DFT results

PBEsol run on Hf9W4B (space group P63/mmc) finished: bulk modulus = 160 GPa
r2SCAN run on Sr2CaO3 (space group P-3m1) finished: bulk modulus = 100 GPa
r2SCAN run on HfZr3 (space group P63/mmc) finished: bulk modulus = 99 GPa
r2SCAN run on Zr6ZnTl (space group P4/mmm) finished: bulk modulus = 99 GPa
r2SCAN run on ZnAlAsSe (space group Pmn21) finished: bulk modulus = 69 GPa
r2SCAN run on Co3Ni (space group P63/mmc) finished: bulk modulus = 228 GPa
r2SCAN run on CaHg3 (space group P63/mmc) finished: bulk modulus = 44 GPa
r2SCAN run on Ba2CaO3 (space group P-3m1) finished: bulk modulus = 84 GPa